DFT results

formula, case, functional, shortest N-Mo distance [Å], mean Bader charge of the N solute atoms [e], mean Voronoi volume of the N solute atoms [Å³]
N at the asymmetric 52.2° grain boundary (3 -4 0)/(2 -11 10) (Σ75) in bcc Mo, "lowest arrangement found, 5.37 solute atoms per nm²", DFT (r2SCAN), 1.98, -1.48, 10.2